Calculated properties

According to DFT (r2SCAN), SrCuTe2 [Cmcm] has a density of states within about 0.2 eV of the Fermi energy of 0.142 states/eV per atom.